Task: estimate the r2SCAN+U+rVV10 result for MnMgTlCl5 [C2/c].
Answer: hole mass (at 16° from [101]) 1.1 m_e, hole mass (along b) 1.9 m_e and hole mass (at 12° from [10−1]) 17 m_e

Task: estimate the HSE06 result for Tl2Ge2O7 [Fd-3m].
Answer: calculated least direct gap 1.41 eV, calculated band gap with spin-orbit coupling 1.34 eV and calculated least direct gap with spin-orbit coupling 1.39 eV

Task: estimate the r²SCAN result for Au3Ho [Pmmn].
Answer: interband ε2 (3 eV) 6.9 and interband ε2 (5 eV) 7.2

Q: What does r²SCAN give for Sc4Pd3 [R-3m]?
A: The absorption of a small sphere in water (400 to 700 nm) is 25 μm²/μm³ and the absorption of a small sphere in water (700 to 1350 nm) is 7.4 μm²/μm³.

Task: estimate the r²SCAN result for Zn2AgSr8 [C2/m].
Answer: elastic constant (C46) 2.0 GPa

Task: estimate the r²SCAN result for Mn4TaMg [F-43m].
Answer: interband ε2 (3 eV) 16 and interband ε2 (5 eV) 9.0

Task: estimate the HSE06 result for IrRbCsF6 [P312].
Answer: sizes of the largest moments within atomic spheres (Ir) 0.55 μB

Task: estimate the r²SCAN result for Sn2InMg7 [I4/mmm].
Answer: shear modulus 21.8 GPa, Young's modulus 56.3 GPa, Poisson ratio 0.29, density 3.56 g/cm³, hydrostatic bulk modulus 44.8 GPa and universal anisotropy index 0.58

Task: estimate the HSE06 result for Am4PuO10 [I4/mmm].
Answer: calculated least direct gap 1.08 eV

Q: What does r²SCAN give for Ca3Zn4Sn4 [Immm]?
A: The reflectance (450 nm) is 62 %, the reflectance (550 nm) is 60 %, the reflectance (633 nm) is 59 % and the reflectance (650 nm) is 58 %.

Task: estimate the r²SCAN result for ZrHf7O16 [P1].
Answer: electrons per atom (filled shells, Hf 5d) 1.6, band centre from the valence band top (filled shells, Hf 5d) -3.43 eV, electrons per atom (filled shells, Zr 4d) 1.7, band centre from the valence band top (filled shells, Zr 4d) -3.39 eV, electrons per atom (filled shells, O 2p) 4.9 and band centre from the valence band top (filled shells, O 2p) -2.39 eV

Task: estimate the r2SCAN+rVV10 result for monohydrocalcite (CaCO3·H2O).
Answer: shear modulus 32.9 GPa, Young's modulus 82.9 GPa, Poisson ratio 0.26, density 2.51 g/cm³, hydrostatic bulk modulus 57.7 GPa and universal anisotropy index 0.08

Task: estimate the r2SCAN+rVV10 result for VPdSe5 [Cmcm].
Answer: plasma frequency 3.72 eV, rms Fermi velocity 7.14 ×10⁵ m/s, resistivity times mean free path 26.7 ×10⁻¹⁶ Ω m², lowest plasma frequency 0.61 eV, highest plasma frequency 4.80 eV and resistivity times mean free path along best axis 17.3 ×10⁻¹⁶ Ω m²

Q: What does r2SCAN+U give for Mn2CaBa4O9 [P321]?
A: The electrons per atom (filled shells, Ba 5p) is 5.9, the band centre from the valence band top (filled shells, Ba 5p) is -10.55 eV, the electrons per atom (filled shells, Mn 3d) is 4.8, the band centre from the valence band top (filled shells, Mn 3d) is -3.26 eV, the electrons per atom (filled shells, O 2p) is 5.2 and the band centre from the valence band top (filled shells, O 2p) is -1.57 eV.

Task: estimate the r2SCAN+U shifted to the HSE06 gap result for chromium(II) orthosilicate [Fddd].
Answer: onset of direct absorption at 1 per μm 4.22 eV, calculated onset above band gap 0.28 eV, onset of direct absorption at 10 per μm 5.35 eV, direct absorption at 589 nm 0.00 per μm and efficiency of an ideal solar cell 0.5 μm thick by direct absorption 0.0 %

Task: estimate the r2SCAN+rVV10 result for H5O2BF4 [P21/c].
Answer: field gradient Vzz (B) -0.23 ×10²¹ V/m², field gradient's asymmetry (B) 0.72, quadrupole coupling size (B) 0.222 MHz and highest NQR line (B) 0.120 MHz

Q: What does r2SCAN+U give for Rb2NaUI6 [P21/c]?
A: The energy above hull is 8 meV/atom and the density is 4.39 g/cm³.

Task: estimate the r2SCAN+rVV10 result for HgFr4As2 [R-3m].
Answer: electron effective mass 0.24 electron masses

Q: What does r²SCAN give for ZnYF6 [Fm-3m]?
A: The mean spins with what they induce (Zn) is 1 μB.

Task: estimate the r²SCAN result for Mn4CsAs3 [P4/mmm].
Answer: magnetic moment 0.00 μB per atom

Task: estimate the r²SCAN result for Cu4PtSi [C2/m].
Answer: plasma frequency 6.14 eV, rms Fermi velocity 7.18 ×10⁵ m/s, resistivity times mean free path 10.1 ×10⁻¹⁶ Ω m², lowest plasma frequency 5.37 eV, highest plasma frequency 7.21 eV and resistivity times mean free path along best axis 8.24 ×10⁻¹⁶ Ω m²

Task: estimate the r2SCAN shifted to the HSE06 gap result for Zn2LiCsH6 [C2/c].
Answer: onset of direct absorption at 1 per μm 5.05 eV, calculated onset above band gap 0.45 eV, onset of direct absorption at 10 per μm 5.46 eV, direct absorption at 589 nm 0.00 per μm and efficiency of an ideal solar cell 0.5 μm thick by direct absorption 0.0 %

Task: estimate the r²SCAN result for Nb7La8O22 [Ccc2].
Answer: mean Bader basin volume (La) 18.2 Å³, mean Bader basin volume (Nb) 11.2 Å³ and mean Bader basin volume (O) 12.3 Å³

Task: estimate the r²SCAN result for CaSrSi2 [Pmc21].
Answer: elastic constant (C11) 121 GPa, elastic constant (C12) 25.2 GPa, elastic constant (C13) 28.5 GPa, elastic constant (C22) 85.3 GPa, elastic constant (C23) 28.3 GPa and elastic constant (C33) 93.4 GPa